[transition-state theory on HSE06-D3(BJ)//r2SCAN+rVV10] amorphous Ta2O5 slab terminated with OH at an areal density of 4.7 nm⁻², etch step *Ta + *OH + HF(g) + H2O(g) → *Ta-F + H2O(g) + H2O(g) (HF turning OH into H2O, with H2O as the proton's relay), at a site with one Ta that starts bonded to O at 1.88, O at 1.89, O at 1.90, O at 1.91 and O at 2.05 Å, 1.27 nm² cell (remark: not checked against measurements; one patch of a glass that a learned potential made; the products lie above the transition state; the saddle may be that of another motion; the surface is metastable, as it has a lower form): log₁₀ of the surface reaction rate constant k (s⁻¹) from the adsorbed state at 25 °C = 3.8, log₁₀ of the surface reaction rate constant k (s⁻¹) from the adsorbed state at 250 °C = 7.2, log₁₀ of the surface reaction rate constant k (s⁻¹) from the adsorbed state at 600 °C = 9.0